1. La3In2Ga (space group No. 164): mBEEF atomic volume 28.9 Å³/atom
2. CuPSe (space group No. 62): AM05 atomic volume 19.3 Å³/atom